Calculated properties

Compound & Space group & Case & Method & Remark & Result \\
\hline
V_Ge near the interface of SiO2 on a strain-relaxed Si0.25Ge0.75(001) substrate & - & 9.0 Å deep in Si0.25Ge0.75 from interface 2, site coordinated by 3 Ge and 1 Si & DFT-HSE06 & one site in one model & net spin moment (charge state -4) 0.00 μB; shortest distance across the vacancy, Ge-Ge (charge state -4) 2.99 Å \\
reaction cod* → cyclo[CH2CH2CHCHCH2CHCHCH]* + H* on Rh(100) & - & cod: 1,5-cyclooctadiene & harmonic transition-state theory on optB88-vdW//rev-vdW-DF2 & the same calculation in rev-vdW-DF2 missed its lab check on barriers & log10 of the forward rate constant in s⁻¹ (200 °C) 11.4; log10 of the forward rate constant in s⁻¹ (300 °C) 11.6; log10 of the forward rate constant in s⁻¹ (400 °C) 11.8; log10 of the backward rate constant in s⁻¹ (300 °C, per site at unit coverages) 6.4; log10 of the reaction probability per collision from the gas (300 °C) 0.0 \\
reaction SiCl* → Cl* + Si* on Ni-terminated δ-Ni2Si(100) (axes b < a < c) precovered with 3.8 SiCl per nm² & - & 1.05 nm² surface supercell & rev-vdW-DF2 & this method missed its lab check on clean surfaces' barriers & activation barrier from the adsorbed reactant 0.64 eV; reverse activation barrier from the separately adsorbed products 0.51 eV \\
polar orthorhombic (Pca21) ZrO2 with Nd on 6.25% of the cation sites and compensating vacancies on 1.56% of the O sites & - & (111) film at -2% biaxial strain, one quasi-random Zr30Nd2O63 cell, single domain, axis 1 the long one and 3 along the polarization as counted from fluorite & DFT (LDA) & not checked against measurements; functionals disagree widely & piezoelectric constant e33 0.42 C/m² \\
α-cristobalite SiO2(101) surface with a single-silanol density of 4.9 nm⁻² & - & reaction O-Ni(iPr-amd)* + H2S → O-Ni(SH)* + HiPr-amd (co-reactant's ligand exchange; following O-H* + Ni(iPr-amd)2 → O-Ni(iPr-amd)* + HiPr-amd; the grafted Ni is bonded to one O and one OH of the surface; iPr-amd = N,N'-diisopropylacetamidinato), surface cell area 1.63 nm² & r2SCAN+rVV10 & the reference surface isn't in its lowest form; the reference surface relaxed to a lower form & Bader charge of the reacting O atom at the transition state -1.43 e; Bader charge of the reacting Ni atom at the transition state 0.91 e; Bader charge of the reacting S atom at the transition state -0.37 e \\
the reaction SiH3Cl* → SiH2Cl* + H* on Si-terminated TaSi2(10-12) precovered with 7.9 Br per nm² & - & 1.53 nm² cell & harmonic transition-state theory on optB88-vdW//rev-vdW-DF2 & the same calculation in rev-vdW-DF2 missed its lab check on clean surfaces' barriers; the surface itself rearranges; the layer rearranges into a higher form than its reference, and a lower one may exist; an adsorbed state may be short-lived; the layer has a lower arrangement that the search missed; may include a further rebuilding of the surface & log10 of the backward rate constant in s⁻¹ (300 °C, per site at unit coverages) 3.8 \\
gas-phase ion-pair formation e⁻ + IrCp(CO)(thf) → Ir(CO)(thf)⁺ + Cp⁻ + e⁻ & - & thf: tetrahydrofuran & PBE0-D3(BJ)//ωB97X-D3(BJ) & not checked against measurements & thermochemical threshold energy at 0 K 8.30 eV \\
H-terminated Ge(111) (one H per surface Ge atom) & - & etch step (*Ge)3GeH + NF2(g) → (*Ge)3Ge• + NHF2(g) (NF2• taking H), 1.25 nm² supercell & r2SCAN+rVV10 & its k-points omit Γ, so the gap may be too wide & highest occupied level of the slab (before the step, relative to vacuum) -4.69 eV; lowest unoccupied level of the slab (before the step, relative to vacuum) -3.21 eV; highest occupied level of the slab (after the step, with any gaseous product gone, relative to vacuum) -4.71 eV \\
the gas-phase silylation Sb(N(CH3)2)3 + SiH4 → Sb(N(CH3)2)2(SiH3) + HN(CH3)2 & - & - & transition-state theory with Eckart tunneling on ωB97M-V//ωB97X-D3(BJ) & not checked against measurements & log10 of the rate constant in cm³ molecule⁻¹ s⁻¹ (100 °C, high-pressure limit) -30.0; log10 of the rate constant in cm³ molecule⁻¹ s⁻¹ (200 °C, high-pressure limit) -26.3; log10 of the rate constant in cm³ molecule⁻¹ s⁻¹ (300 °C, high-pressure limit) -23.9; log10 of the rate constant in cm³ molecule⁻¹ s⁻¹ (400 °C, high-pressure limit) -22.2 \\
thermal ALD of ZrAl3 on the Al-terminated ZrAl3(110) surface of the D0₂₃ structure, with ZrI4, Al(CH3)3 and H2 as first, second and third reactants & - & doses: 10 Pa for 2 s then 100 Pa for 10 s then 100 Pa for 10 s, with 5 s purges & a mean-field microkinetic model on rev-vdW-DF2 (worse than guessing on published processes) & this model missed its lab check; saturation is unsure, as dense layers rebuild the surface; no growth of ZrAl3, with solid ZrC favoured; that may be false, as this functional puts deposition too far uphill & net Al growth per cycle (300 °C) 0.068 atoms/nm²; net Zr growth per cycle (300 °C) 0.034 atoms/nm² \\
Ru2Al3 & I4/mmm & Ti on Al's site, the lowest of the inequivalent sites & RPBE on r2SCAN geometries & not checked against measurements & solution energy (against bulk Ti and bulk Al) -0.40 eV \\
BN & F-43m & Mg on B's site next to a vacancy of B, charge -1, spin 1/2, about C1 symmetry, nucleus: B with 4 N at 1.53 to 1.58 Å, 1.53 Å from the atom with the most spin & DFT-HSE06 & the ground state is unsure & quadrupole coupling eQVzz/h of ¹¹B -0.38 MHz; field-gradient asymmetry η 0.86; net spin on the atom (in its Voronoi cell) -0.003 electrons; net s spin on the atom (in its PAW sphere) -0.004 electrons; net p spin on the atom (in its PAW sphere) -0.009 electrons \\
adsorbate-free Mo(110) & - & intact adsorbed SiMe3(OH), surface coverage 0.89 nm⁻² & r2SCAN on r2SCAN+rVV10 geometries & - & work function with the adsorbate 3.65 eV \\
amorphous indium gallium oxide with an atomic In:Ga ratio of 1:2 & - & O atom (bonded to 1 In and 2 Ga; to 2 In and 2 Ga without the defect; 3.15 Å from the defect) at interstitial H (charge +1; as a hydroxyl; nearest metals Ga at 2.3 Å, Ga at 2.4 Å, In at 2.8 Å, Ga at 3.0 Å and Ga at 3.0 Å) & LAK on r2SCAN geometries & such values missed their lab check; a learned potential made the glass & quadrupole coupling C_Q of ¹⁷O 4.37 MHz \\
Si–N bond cleavage in Si(NHSiH3)(OH)2-NHSiH3 (silicon nitride cluster model) via acid hydrolysis with aqueous H3O⁺ & - & extra explicit waters: 3, etchant: 1 M, mechanism: associative & PBE0-D3(BJ)/SMD//B3LYP-D4 & this method missed its lab check; ωB97M-V's Si-N barriers are far below those from measured etch rates & log10 of the Eyring rate per bond in s⁻¹ (25 °C, 1 mol/L of etchant) 4.3 \\
gas-phase reaction CF2C(OH)CHC(CF3)OH → CF2CCHC(CF3)O + H2O & - & - & transition-state theory on r2SCAN-D4//PBE0-D3(BJ) with Lindemann falloff & the same calculation in ωB97M-V missed its lab check on main-group rates & log10 of the rate constant in s⁻¹ (300 °C, in 100 Pa of N2) -1.7 \\
[Ba(C2H7O7P2)(H2O)6]⁺ dissolved in water & - & dodecahedral, singlet, ligand bound by 2 phosphoryl O, protonated at alcohol O and phosphoryl O ×3; ligand, in any protonation state: 1-hydroxyethane-1,1-diphosphonate & ωB97M-V/SMD//B3LYP-D4 with 12 explicit outer waters & - & total intrinsic atomic orbital charge on the outer waters 0.33 e \\
structurally rearranged, initially clean (001) face of monoclinic ZrO2 with 2.8 oxygen atoms per square nanometer each replaced by 2 Br & - & surface unit cell of 1.07 nm² & r2SCAN+rVV10 & a rebuilt layer, which a real surface needn't reach; from a provisional projection & mean ICOHP of the intact back bonds to O before the modification (surface Zr bonded to 2 Br of the added atoms) -4.42 eV; mean ICOHP of the intact back bonds to O after the modification (surface Zr bonded to 2 Br of the added atoms) -4.59 eV \\
amorphous HfO2 on amorphous SiO2 & - & O atom (bonded to 1 H at 0.98 Å, 1 Si at 1.66 Å and 1 Hf at 2.35 Å; bonded to the added H; 0.7 Å into the amorphous SiO2 from the interface) at interstitial H (charge +1; 0.9 Å into the amorphous SiO2 from the interface) in a stack & PBEsol ΔSCF on HSE06 geometries & atoms' shifts narrowly missed their lab check; one small model of the interface & core-level O 1s binding-energy shift (relative to the same atom without the defect) 2.78 eV; initial-state part of the O 1s shift (relative to the same atom without the defect) 2.15 eV; final-state (screening) part of the O 1s shift (relative to the same atom without the defect) 0.63 eV \\
bimolecular gas-phase exchange Zr(CH3)2Cl2 + Al(CH3)3 → Zr(CH3)3Cl + Al(CH3)2Cl & - & - & collision-limit rate theory on ωB97M-V//ωB97X-D3(BJ) & not checked against measurements; no saddle was found, and the real rate may be far lower & log10 of an upper bound on the rate constant in cm³ molecule⁻¹ s⁻¹ (100 °C, high-pressure limit) -13.8; log10 of an upper bound on the rate constant in cm³ molecule⁻¹ s⁻¹ (200 °C, high-pressure limit) -12.7; log10 of an upper bound on the rate constant in cm³ molecule⁻¹ s⁻¹ (300 °C, high-pressure limit) -12.0; log10 of an upper bound on the rate constant in cm³ molecule⁻¹ s⁻¹ (400 °C, high-pressure limit) -11.5 \\
ZnTe & F-43m, No. 216 & (111)[-1-12] shear loading, all other σ_ij = 0 & HSE06 on r2SCAN geometries & on a coarse k-mesh that may miss the band edges & band gap (at r2SCAN's highest stress) 0.71 eV \\
exit-channel complex of the protolysis TaH3(CH3O)2(g) + H2(g) → TaH4(CH3O)(g) + CH3OH(g) & - & spin singlet & PBE0-D3(BJ)//ωB97X-D3(BJ) & not checked against measurements & enthalpy at 298 K relative to the separated reactants 112.7 kJ/mol \\
freestanding rutile-type TiO2 (P42/mnm) nanosheet with (110) faces and a thickness of 6 cation layers & - & (2×1) slab cell, clean, 1 Ta-for-Ti and 1 N-for-O substitutions per 38 Å² surface unit cell, dopants in the subsurface cation layer (second from the surface) & r2SCAN on r2SCAN+rVV10 geometries & the same calculation in r2SCAN+rVV10 missed its lab check & segregation energy from the film's middle (negative if favorable) -0.113 eV per Ta \\
bare, unpassivated amorphous Al2O3 & - & surface Al atom (bonded to 3 O, and to C and Zn of the adsorbate; level with the adsorbate-free surface's top heavy atom) beside intact adsorbed ZnEt2, surface coverage 0.90 nm⁻² & r2SCAN+rVV10 & one small patch, and a learned potential made the glass; at best metastable, as a reacted form is lower; a bond of the surface opens & shortest bond length Al-O 1.70 Å; longest bond length Al-O 1.84 Å; bond length Al-C (to the adsorbate) 2.09 Å; bond length Al-Zn (to the adsorbate) 2.74 Å \\
ferroelectric orthorhombic HfO2 & - & Y-for-Hf substitution, charge +1, spin 1, about C1 symmetry, nucleus: O with 2 Hf at 2.02 to 2.12 Å and 1 Y at 2.41 Å, 2.33 Å from the atom with the most spin & r2SCAN on HSE06 geometries & a lower, rearranged state exists; the defect's images may have set the spin's place; the electron may be partly the host's own & quadrupole coupling eQVzz/h of ¹⁷O -5.78 MHz; net spin on the atom (in its Voronoi cell) 0.369 electrons \\
gas-phase dissociation Hf(NHMe)(NMe2)3⁺ → Hf(NMe2)3 + NHMe⁺ (rearranged) & - & - & ωB97M-V//ωB97X-D3(BJ) & not checked against measurements & dissociation energy at 0 K 3.35 eV \\
amorphous MgAl2O4 network & - & one Ar atom & transition-state theory on r2SCAN on r2SCAN+rVV10 geometries & not checked against measurements; a learned potential made the glass; uncertain by an order of magnitude or more; a real film may be far more permeable; in some cells a lower path may be missing & log10 of the permeability in mol/(m s Pa) (dilute gas, 25 °C, median over 5 cells) -94.3; log10 of the permeability in mol/(m s Pa) (dilute gas, 200 °C, median over 5 cells) -64.6; log10 of the permeability in mol/(m s Pa) (dilute gas, 400 °C, median over 5 cells) -49.6 \\
(Be, Sn) co-doped layered hexagonal GaN with 4.17% Be and 4.17% Sn on the cation sites, layers held flat & - & zero stress, one Ga44Be2Sn2N48 special quasirandom structure (SQS) & DFT (LDA) & the same calculation in HSE06 missed its lab check & calculated band gap (counting any defect levels) 1.51 eV \\
wurtzite GaN & - & complex formed by a Mn-for-Ga substitution and a N vacancy, charge state +1, S = 2, approximately Cs symmetry & r2SCAN on HSE06 geometries & - & net spin on all the Ga atoms 0.18 electrons; net spin on all the Mn atoms 3.75 electrons; net spin on all the N atoms 0.08 electrons \\
tin-doped InSb (F-43m) with a dopant concentration of 4.5×10²⁰ atoms/cm³ (3.12% of the antimony replaced) & - & periodic doping, neutral charge state, lattice vectors held at pristine r2SCAN+rVV10 values, SOC off & LAK on r2SCAN geometries & the same calculation in HSE06 missed its lab check & rise of the absorption edge (undoped host with as many holes in rigid bands) 0.399 eV; optical effective mass (undoped host with as many holes in rigid bands) 0.380 m_e; unscreened plasma energy (undoped host with as many holes in rigid bands) 1.28 eV \\
Ni(CH2CHCH2)(CH2CHCH)* dissociation to Ni(CH2CHCH2)* + CH2CHCH* on Ni2Al3(10-11)-Al & - & - & rev-vdW-DF2 & this method missed its lab check; the saddle has no imaginary mode on a rigid slab; the barrier may be far too high, as the path may not begin at the reactant's lowest pose & activation barrier from the adsorbed reactant 0.43 eV \\
the aqueous equilibrium [Co(C6H5N3)(H2O)5]³⁺ ⇌ [Co(C6H5N3)(OH)(H2O)4]²⁺ + H⁺ & - & ligand, in any protonation state: benzotriazole & r2SCAN-D4/SMD//B3LYP-D4 with 12 explicit outer waters & the same calculation in ωB97M-V/SMD missed its lab check; the method's mean absolute error on like measurements is 2.6 log units & pKa at 25 °C -0.7 \\